DFT results

ZnSnAs2 (R3m, No. 160)
functional: DFT-LDA
remark: doubtful
electronic density of states near the Fermi level (within about 0.2 eV): 0.068 states/eV per atom